Computed values

orthorhombic ZnCu₂Sr₂ (100) surface (space group Immm, orthorhombic), 6.3 Å film | r2SCAN+SOC | work function Φ 2.62 eV
orthorhombic NiLaGe₂ (001) surface (space group Pnma, orthorhombic), 5.2 Å film | PBEsol | work function Φ 3.71 eV
tetragonal Al₂Pt₃Nb (101) surface (space group P4/mmm, tetragonal), 13.7 Å film | OFR2 | work function Φ 4.56 eV
tetragonal Ti₄CO (110) surface (space group I4₁md, tetragonal), 7.4 Å film | SOGGA | work function Φ 3.24 eV
Ir₈Mo, (100) slab, about 8 Å thick ({110} on the underlying cubic axes), with Pd for the outermost Ir | r2SCAN | work function Φ 4.58 eV
LaPdHg (space group P-62m), (10-10) surface, 13.4 Å film | r2SCAN | work function Φ 3.07 eV
cubic PtCaSi (001) surface (space group P2₁3, cubic), 9.5 Å film | PBEsol | work function Φ 3.84 eV
tetragonal BiCa₂As (110) surface (space group P4/mmm, tetragonal), 12.5 Å film | r2SCAN | work function Φ 3.60 eV
CrPdAs (space group Pnma), (010) surface, 7.5 Å film | HSE06 | work function Φ 4.60 eV
tetragonal InSrP (100) surface (space group P4/nmm, tetragonal), 8.6 Å film | r2SCAN | work function Φ 3.38 eV
rhombohedral HfYP₂ (112̄0) surface (space group R3̄m, rhombohedral), 5.7 Å film | PBEsol | work function Φ 3.83 eV
MnTlCs₂Cl₆, (110) slab, about 8 Å thick (on the ordered crystal's own axes), with I for the outermost Cl | HSEsol (remark: doubtful: this k-mesh is coarse for a metal) | work function Φ 5.88 eV
trigonal Pd₆La₂B (0001) surface (space group P3̄m1, trigonal), 21.2 Å film | PBEsol | work function Φ 3.96 eV
La3NTeSe (space group P21/m), (110) surface, 3.8 Å film | PBEsol | work function Φ 2.87 eV
tetragonal Ru₅TiSi₄ (101) surface (space group P4/mmm, tetragonal), 11.5 Å film | r2SCAN | work function Φ 4.31 eV
Ir₂Sc₃Mg, (110) slab, about 9 Å thick (on the ordered crystal's own axes), with Ni for the outermost Ir | HISS (remark: doubtful: this k-mesh is coarse for a metal) | work function Φ 3.60 eV
HfPd8Al2 (space group Immm), (001) surface, 6.1 Å film | r2SCAN | work function Φ 4.71 eV
PdAu2Sn4 (space group C2/m), (010) surface, 6.3 Å film | HSE12s | work function Φ 4.41 eV
orthorhombic Ni₂PdB (001) surface (space group Cmcm, orthorhombic), 6.6 Å film | r2SCAN | work function Φ 4.19 eV
monoclinic Ni₂Co₇Ir (100) surface (space group C2/m, monoclinic), 12.5 Å film | HSE06 | work function Φ 4.44 eV
NiSn (space group P6/mmm), (10-11) surface, 5.2 Å film | r2SCAN | work function Φ 4.46 eV
tetragonal SnNi₂LaP (100) surface (space group P4/nmm, tetragonal), 10.6 Å film | PBEsol | work function Φ 3.85 eV
rhombohedral CuPtBa₂ (112̄0) surface (space group R3m, rhombohedral), 8.9 Å film | HSE06 | work function Φ 2.49 eV
Ti2Ni3Cu3 (space group R32), (10-10) surface, 7.8 Å film | r2SCAN | work function Φ 4.37 eV
monoclinic AgCoLa₂ (010) surface (space group P2₁/m, monoclinic), 6.7 Å film | PBEsol | work function Φ 2.78 eV
orthorhombic AlZr₂Si₂ (100) surface (space group Immm, orthorhombic), 5.8 Å film | HSE06 | work function Φ 4.28 eV
CrPd3Au (space group C2/c), (001) surface, 6.8 Å film | HSE06 (remark: not the ground state) | work function Φ 4.84 eV
Nb10C7 (space group C2/m), (110) surface, 9.7 Å film | r2SCAN | work function Φ 3.84 eV
ZnSr₂Ba₂, (001) slab, about 13 Å thick (on the ordered crystal's own axes), with Eu for the outermost Sr | PBEsol+U+SOC | work function Φ 2.47 eV
tetragonal Ga₂TiZr₂ (101) surface (space group P4/mbm, tetragonal), 5.0 Å film | r2SCAN (remark: doubtful) | work function Φ 3.96 eV
hexagonal In₃Ag (112̄0) surface (space group P6̄m2, hexagonal), 6.5 Å film | PBEsol (remark: doubtful: the cells may differ in a second way, such as a distortion that only some of them made, so their differences needn't come from the stated change) | work function Φ 4.04 eV
hexagonal Al₃RuNb₂ (101̄0) surface (space group P6₃/mmc, hexagonal), 8.9 Å film | optB88-vdW | work function Φ 3.93 eV